Calculated properties

With harmonic transition-state theory on rev-vdW-DF2, we obtain for the reaction Ru(cod)(CO)3* + O* → Ru(cyclo[CCH2CH2CHCHCH2CH2CH])(CO)3* + OH* on Ru(0001) precovered with 7.5 O per nm² (1.59 nm² cell, cod: 1,5-cyclooctadiene) (remark: this method missed its lab check on clean surfaces' barriers; a ligand is bound by another atom than usual; may be too fast, as any rise to the separated fragments isn't counted) a log10 of the forward rate constant in s⁻¹ (200 °C, per site at unit coverages) of -4.5, a log10 of the forward rate constant in s⁻¹ (300 °C, per site at unit coverages) of -1.4 and a log10 of the forward rate constant in s⁻¹ (400 °C, per site at unit coverages) of 0.8. Calculations on N2O* dissociating into NO* and N* on Mo (110) precovered with 1.1 methylbenzene per square nanometre (1.75 nm² cell) with harmonic transition-state theory on RPBE//rev-vdW-DF2 (remark: an adsorbed state may be short-lived; it may split as it lands) yield a log10 of the forward rate constant in s⁻¹ (200 °C) of 12.8, a log10 of the forward rate constant in s⁻¹ (300 °C) of 12.8 and a log10 of the forward rate constant in s⁻¹ (400 °C) of 12.8. Calculations on the surface step NH2* + O* → NH* + OH* on the Al/Cu-terminated (101) surface of θ-CuAl2 with harmonic transition-state theory on rev-vdW-DF2 (remark: this method missed its lab check on barriers) yield a log10 of the forward rate constant in s⁻¹ (200 °C, per site at unit coverages) of -0.7, a log10 of the forward rate constant in s⁻¹ (300 °C, per site at unit coverages) of 1.6, a log10 of the forward rate constant in s⁻¹ (400 °C, per site at unit coverages) of 3.2 and a log10 of the backward rate constant in s⁻¹ (300 °C, per site at unit coverages) of 7.5. With harmonic transition-state theory on rev-vdW-DF2, we obtain for the reaction Ir(cyclo[CCH2CH2CHCHCH2CH2CH])(EtCp)* → Ir(EtCp)* + cyclo[CCH2CH2CHCHCH2CH2CH]* on Ir(100) (remark: this method missed its lab check on barriers; an adsorbate's ring lies on the surface, and has nearly left its metal; the saddle has no imaginary mode on a rigid slab; the barrier may be too low, as DFT didn't follow the whole path) a log10 of the forward rate constant in s⁻¹ (200 °C) of 2.0, a log10 of the forward rate constant in s⁻¹ (300 °C) of 3.8 and a log10 of the forward rate constant in s⁻¹ (400 °C) of 5.2. Calculations on the dissociation of adsorbed CH3NCH2 into adsorbed CH3NCH and H on the Co/Si-terminated CoSi2(110) surface with harmonic transition-state theory on RPBE//rev-vdW-DF2 yield a log10 of the forward rate constant in s⁻¹ (200 °C) of 7.0, a log10 of the forward rate constant in s⁻¹ (300 °C) of 8.0, a log10 of the forward rate constant in s⁻¹ (400 °C) of 8.8, a log10 of the backward rate constant in s⁻¹ (300 °C, per site at unit coverages) of 9.2 and a log10 of the reaction probability per collision from the gas (300 °C) of -0.4. With harmonic transition-state theory on optB88-vdW//rev-vdW-DF2, we obtain for the reaction Rh(acac)(cod)* → Rh(cod)* + acac* on Rh(211) precovered with 7.3 CO per nm² (1.78 nm² cell, acac: acetylacetonate, cod: 1,5-cyclooctadiene) (remark: the same calculation in rev-vdW-DF2 missed its lab check on clean surfaces' barriers; no saddle, and the path may rise further; may be too fast, as any rise to the separated fragments isn't counted) a log10 of the forward rate constant in s⁻¹ (200 °C) of 6.4, a log10 of the forward rate constant in s⁻¹ (300 °C) of 7.5, a log10 of the forward rate constant in s⁻¹ (400 °C) of 8.3 and a log10 of the reaction probability per collision from the gas (300 °C, if the layer doesn't block it) of 0.0. Calculations on the reaction Al(CH3CH(CH2)CH3)(iPr-amd)* → Al(iPr-amd)* + CH3CH(CH2)CH3* on Al-terminated Ni2Al3(10-11) (iPr-amd: N,N'-diisopropylacetamidinate) with harmonic transition-state theory on optB88-vdW//rev-vdW-DF2 (remark: the same calculation in rev-vdW-DF2 missed its lab check on barriers; a much lower path may exist) yield a log10 of the forward rate constant in s⁻¹ (200 °C) of 0.8, a log10 of the forward rate constant in s⁻¹ (300 °C) of 3.3, a log10 of the forward rate constant in s⁻¹ (400 °C) of 5.1 and a log10 of the backward rate constant in s⁻¹ (300 °C, per site at unit coverages) of 5.0. With harmonic transition-state theory on RPBE//rev-vdW-DF2, we obtain for the reaction SiH2I2* → SiH2I* + I* on Si-terminated MnP-type RhSi(011) (axes b < a < c) precovered with 4.4 CH2CHCH2 per nm² (1.58 nm² cell) (remark: the layer rearranges into a higher form than its reference, and a lower one may exist; a lower path may have been missed; the saddle is mainly another motion than the bond's breaking; the reactant is unbound in this method, so this means little) a log10 of the forward rate constant in s⁻¹ (200 °C) of -24.9, a log10 of the forward rate constant in s⁻¹ (300 °C) of -18.4 and a log10 of the forward rate constant in s⁻¹ (400 °C) of -13.8. With harmonic transition-state theory on RPBE//rev-vdW-DF2, we obtain for Ni(PF3)2* → Ni(PF3)* + PF3* on the Ni/Si-terminated NiSi(010) surface (b < a < c) a log10 of the forward rate constant in s⁻¹ (200 °C) of 7.9, a log10 of the forward rate constant in s⁻¹ (300 °C) of 8.7, a log10 of the forward rate constant in s⁻¹ (400 °C) of 9.3 and a log10 of the backward rate constant in s⁻¹ (300 °C, per site at unit coverages) of 2.7. Calculations on the surface reaction [CH3][N]1[Si]2[N]([CH3])[C]12[CH3]* → cyclo[C(CH3)N(CH3)SiN(CH3)]* on the (111) facet of Ni with harmonic transition-state theory on r2SCAN+rVV10//rev-vdW-DF2 (remark: the same calculation in rev-vdW-DF2 missed its lab check on barriers; an earlier saddle may be higher; further bonds break past the saddle) yield a log10 of the forward rate constant in s⁻¹ (200 °C) of 2.0, a log10 of the forward rate constant in s⁻¹ (300 °C) of 3.3, a log10 of the forward rate constant in s⁻¹ (400 °C) of 4.2 and a log10 of the backward rate constant in s⁻¹ (300 °C) of 9.7. With harmonic transition-state theory on optB88-vdW//rev-vdW-DF2, we obtain for the reaction Hf(MeCp)2(NH)* → Hf(MeCp)2N* + H* on Hf/N-terminated HfN(100) (remark: the same calculation in rev-vdW-DF2 missed its lab check on barriers; an adsorbate's ring lies on the surface, and has nearly left its metal) a log10 of the forward rate constant in s⁻¹ (200 °C) of -4.2, a log10 of the forward rate constant in s⁻¹ (300 °C) of -1.2, a log10 of the forward rate constant in s⁻¹ (400 °C) of 1.0 and a log10 of the backward rate constant in s⁻¹ (300 °C, per site at unit coverages) of -1.3. Calculations on WF6* + H* → WF5* + HF* on W(110) with harmonic transition-state theory on RPBE//rev-vdW-DF2 (remark: an adsorbed state has a lower form, perhaps behind a barrier; only an estimate, as no saddle converged; further bonds break past the saddle) yield a log10 of the forward rate constant in s⁻¹ (200 °C, per site at unit coverages) of 5.7, a log10 of the forward rate constant in s⁻¹ (300 °C, per site at unit coverages) of 6.9 and a log10 of the forward rate constant in s⁻¹ (400 °C, per site at unit coverages) of 7.8. Calculations on the reaction Ti(CH3)Cl3* + H* → TiCl3* + CH4* on Al-terminated γ-TiAl(110) precovered with 8.8 H per nm² (1.37 nm² cell) with harmonic transition-state theory on r2SCAN+rVV10//rev-vdW-DF2 (remark: the same calculation in rev-vdW-DF2 missed its lab check on clean surfaces' barriers; the energy of spin polarization is rev-vdW-DF2's; the slab's lower magnetic state isn't used; may be too fast, as any rise to the separated fragments isn't counted) yield a log10 of the forward rate constant in s⁻¹ (200 °C, per site at unit coverages) of 4.1, a log10 of the forward rate constant in s⁻¹ (300 °C, per site at unit coverages) of 5.8 and a log10 of the forward rate constant in s⁻¹ (400 °C, per site at unit coverages) of 7.0. Calculations on the reaction SiH2Cl2* → SiH2Cl* + Cl* on Si-terminated IrSi(011) (axes b < a < c) precovered with 4.4 PF3 per nm² (1.57 nm² cell) with harmonic transition-state theory on RPBE//rev-vdW-DF2 (remark: the reactant is unbound in this method, so this means little) yield a log10 of the forward rate constant in s⁻¹ (200 °C) of -9.9, a log10 of the forward rate constant in s⁻¹ (300 °C) of -6.3 and a log10 of the forward rate constant in s⁻¹ (400 °C) of -3.7. With harmonic transition-state theory on optB88-vdW//rev-vdW-DF2, we obtain for the elementary step *Ti(CH3)Cl2 → *Ti(CH3)Cl + *Cl on the Si/Ti-terminated (131) facet of TiSi2 (C54 structure, a < b < c) (remark: the same calculation in rev-vdW-DF2 missed its lab check on barriers) a log10 of the forward rate constant in s⁻¹ (200 °C) of 3.5, a log10 of the forward rate constant in s⁻¹ (300 °C) of 5.0, a log10 of the forward rate constant in s⁻¹ (400 °C) of 6.1 and a log10 of the backward rate constant in s⁻¹ (300 °C, per site at unit coverages) of 4.0. With harmonic transition-state theory on optB88-vdW//rev-vdW-DF2, we obtain for the reaction Mo(N(CH3)2)4* → Mo(CH3NCH2)(N(CH3)2)3* + H* on Si-terminated tetragonal MoSi2(112) precovered with 3.6 N(CH3)2 per nm² (1.65 nm² cell) (remark: the same calculation in rev-vdW-DF2 missed its lab check on clean surfaces' barriers; may be too fast, as any rise to the separated fragments isn't counted) a log10 of the forward rate constant in s⁻¹ (200 °C) of 3.2, a log10 of the forward rate constant in s⁻¹ (300 °C) of 4.9, a log10 of the forward rate constant in s⁻¹ (400 °C) of 6.0 and a log10 of the reaction probability per collision from the gas (300 °C, if the layer doesn't block it) of -5.6. Calculations on the reaction Ni(tmeda)Cl2* + Al* → Ni(tmeda)Cl* + AlCl* on Al/Ni-terminated NiAl(110) precovered with 12.2 Al per nm² (1.64 nm² cell, tmeda: tetramethylethylenediamine) with harmonic transition-state theory on optB88-vdW//rev-vdW-DF2 (remark: the same calculation in rev-vdW-DF2 missed its lab check on clean surfaces' barriers; an adsorbed state may be short-lived; it may split as it lands; the surface itself rearranges; may be too fast, as any rise to the separated fragments isn't counted) yield a log10 of the forward rate constant in s⁻¹ (200 °C, per site at unit coverages) of 8.2, a log10 of the forward rate constant in s⁻¹ (300 °C, per site at unit coverages) of 8.9 and a log10 of the forward rate constant in s⁻¹ (400 °C, per site at unit coverages) of 9.4. Calculations on the reaction AlH2(Cp)* → AlH2* + (Cp)* on Al-terminated D023-ZrAl3(110) with harmonic transition-state theory on RPBE//rev-vdW-DF2 yield a log10 of the forward rate constant in s⁻¹ (200 °C) of 6.9, a log10 of the forward rate constant in s⁻¹ (300 °C) of 7.9, a log10 of the forward rate constant in s⁻¹ (400 °C) of 8.7, a log10 of the backward rate constant in s⁻¹ (300 °C, per site at unit coverages) of 10.0 and a log10 of the reaction probability per collision from the gas (300 °C) of 0.0. With harmonic transition-state theory on RPBE//rev-vdW-DF2, we obtain for the reaction Pt(MeCp)(CH3)3* → Pt(cyclo[C(CH2)CHCHCHCH])(CH3)3* + H* on Pt(111) (remark: the reactant is unbound in this method, so this means little) a log10 of the forward rate constant in s⁻¹ (200 °C) of 4.1, a log10 of the forward rate constant in s⁻¹ (300 °C) of 5.7 and a log10 of the forward rate constant in s⁻¹ (400 °C) of 6.9. Calculations on the cyclopentadienyl detachment step on Al–Co-terminated CoAl(110) (Al(CH3CH(CH2)CH3)2(Cp)* → Al(CH3CH(CH2)CH3)2* + (Cp)*) with harmonic transition-state theory on r2SCAN+rVV10//rev-vdW-DF2 (remark: the same calculation in rev-vdW-DF2 missed its lab check on barriers; an adsorbate's ring lies on the surface, and has nearly left its metal; the energy of spin polarization is rev-vdW-DF2's; the barrier may be too low, as DFT didn't follow the whole path; the slab's lower magnetic state isn't used) yield a log10 of the forward rate constant in s⁻¹ (200 °C) of 5.3, a log10 of the forward rate constant in s⁻¹ (300 °C) of 6.8 and a log10 of the forward rate constant in s⁻¹ (400 °C) of 7.9. Calculations on the reaction Ta((CH3)3CN)(HN(CH3)2)(N(CH3)2)2(NH2)* → Ta((CH3)3CN)(N(CH3)2)2(NH2)* + HN(CH3)2* on N-terminated ε-TaN(10-11) with harmonic transition-state theory on RPBE//rev-vdW-DF2 (remark: the barrier may be too low, as DFT didn't follow the whole path) yield a log10 of the forward rate constant in s⁻¹ (200 °C) of 13.0, a log10 of the forward rate constant in s⁻¹ (300 °C) of 13.1, a log10 of the forward rate constant in s⁻¹ (400 °C) of 13.1 and a log10 of the backward rate constant in s⁻¹ (300 °C, per site at unit coverages) of -8.4. With harmonic transition-state theory on rev-vdW-DF2, we obtain for the reaction AlH(CH3)* → AlH* + CH3* on Al/Cu-terminated η2-CuAl(001) (axes b < c < a) (remark: this method missed its lab check on barriers; the barrier may be too low, as DFT didn't follow the whole path) a log10 of the forward rate constant in s⁻¹ (200 °C) of 4.4, a log10 of the forward rate constant in s⁻¹ (300 °C) of 5.7, a log10 of the forward rate constant in s⁻¹ (400 °C) of 6.7 and a log10 of the backward rate constant in s⁻¹ (300 °C, per site at unit coverages) of 6.2. Calculations on the reaction OCFO* → CFO* + O* on Cu(111) with harmonic transition-state theory on rev-vdW-DF2 (remark: this method missed its lab check on barriers) yield a log10 of the forward rate constant in s⁻¹ (200 °C) of -7.6, a log10 of the forward rate constant in s⁻¹ (300 °C) of -4.1, a log10 of the forward rate constant in s⁻¹ (400 °C) of -1.6 and a log10 of the backward rate constant in s⁻¹ (300 °C, per site at unit coverages) of 6.8. With harmonic transition-state theory on optB88-vdW//rev-vdW-DF2, we obtain for Nb(CH3)3Cl2* dissociation to Nb(CH3)2Cl2* and CH3* on the Si-terminated NbSi2(10-12) surface at a precoverage of 9.8 H nm⁻² (1.53 nm² cell) (remark: the same calculation in rev-vdW-DF2 missed its lab check on clean surfaces' barriers; the layer rearranges into a higher form than its reference, and a lower one may exist; may be too fast, as any rise to the separated fragments isn't counted) a log10 of the forward rate constant in s⁻¹ (200 °C) of 11.3, a log10 of the forward rate constant in s⁻¹ (300 °C) of 11.7, a log10 of the forward rate constant in s⁻¹ (400 °C) of 11.9 and a log10 of the reaction probability per collision from the gas (300 °C, if the layer doesn't block it) of -2.2. With harmonic transition-state theory on rev-vdW-DF2, we obtain for the reaction cyclo[CCCCHCHCH]* → CCHCHCHCC* on Si-terminated tetragonal WSi2(112) precovered with 14.5 Si per nm² (1.24 nm² cell) (remark: this method missed its lab check on clean surfaces' barriers; the surface itself rearranges; the layer rearranges into a lower form than its reference; the search may have missed a lower arrangement of the layer) a log10 of the forward rate constant in s⁻¹ (200 °C) of -10.5, a log10 of the forward rate constant in s⁻¹ (300 °C) of -6.3 and a log10 of the forward rate constant in s⁻¹ (400 °C) of -3.4. Calculations on the bond scission step IrCl(CO)3* → Ir(CO)3* + Cl* on the Al/Ir-terminated (110) facet of IrAl at an initial coverage of 7.8 H* per nm² (1.02 nm² cell) with harmonic transition-state theory on rev-vdW-DF2 (remark: this method missed its lab check on clean surfaces' barriers; a bond is so stretched that an adsorbate may be little more than its pieces; an adsorbed state may be short-lived; may be too fast, as any rise to the separated fragments isn't counted) yield a log10 of the forward rate constant in s⁻¹ (200 °C) of 9.9, a log10 of the forward rate constant in s⁻¹ (300 °C) of 10.4 and a log10 of the forward rate constant in s⁻¹ (400 °C) of 10.8.